Crystal & System & Method & Length of the new copper–silicon bond in the first reaction product [Å] & Mayer bond order (MBO) of the newly formed Cu–Si bond in the first product & Hirshfeld partial charge on the Cu atom of the first product [e] & new H–O bond length in the second product [Å] & MBO(H–O) for the new bond in the second product \\
\hline
the gas-phase silylation Cu(dmap)2 + SiH2Cl2 → Cu(SiHCl2)(dmap) + Hdmap & Hdmap: 1-dimethylamino-2-propanol, dmap: 1-dimethylamino-2-propoxide & ωB97X-D3(BJ) & 2.30 & 0.92 & 0.48 & 0.97 & 0.96 \\